Simulation summary

At the r²SCAN level, AgFeCrF6 [P42nm] shows a largest spin moment on one atom of 3.710 μB.
At the PET-OMAD-S (machine-learned potential) level, SnCuLu [P6₃mc, no. 186] shows a volume of 20 Å³ per atom.
According to PBEsol, Ni₄PtCoFe₄ [Pm, no. 6] (+1.5% isotropic strain within the (001) plane) has a density of states within about 0.2 eV of the Fermi level of 0.839 states/eV per atom, a spin polarisation near the Fermi level of -57.68 % and a largest spin moment on one atom of 2.824 μB.
According to PBEsol, beta-dimolybdenum nitride (uniaxially strained by +2% along [001]) has a computed band gap of 0.0 eV. Measurements on unstrained Mo2N (phase not stated) find a band gap of 0 eV (a metal, no gap).
At the Stillinger-Weber (force field) level, a 2D sheet of MoSSe (remark: without LO-TO splitting) shows a top optical phonon of 480 cm⁻¹.
According to PBE, CdZnMg₄O₆ [Pm, no. 6] (-0.5% isotropic strain within the (001) plane) has a mean electron mass of 0.29 electron masses.
At the PET-MAD-S 1.6 (machine-learned potential) level, ZnN₄H₈Br₂ [C2/m, no. 12] shows a lowest optical phonon at the zone centre (negative if imaginary) of 46.99 cm⁻¹.
At the PBE+D3(BJ) level, hafnium(IV) selenide [Pa-3, no. 205] shows a volume of 23 Å³ per atom.
At the HSE06 level, MgGeNP [P3m1, no. 156] shows a computed smallest direct gap of 2.809 eV.
At the PBEsol level, FePd₃ [R-3m, no. 166] (fixed Ni₃Fe cell) shows a net moment of 0.8 μB per atom. Measurements on unstrained FePd3 (Cu3Au type, Pm-3m) find a saturation moment per atom of 1 μB (approximate value).
According to RPBE, a 2D sheet of InYSe₂Cl₂ (fixed YInTe₂Cl₂ cell) (remark: doubtful) has an electron affinity of 4.2 eV.
At the r²SCAN level, C40 TaSi2 [P6422] shows an energy of formation of -0.5 eV per atom. As measured, it has a formation enthalpy of -27.9 kcal/mol (298 K).